Simulation summary

- Li4TeSeO8 (Amm2, no. 38): r²SCAN ΔH_mix relative to Li2SeO4 (Cmcm) and Li2TeO4 (Cmcm) 6.815 meV per atom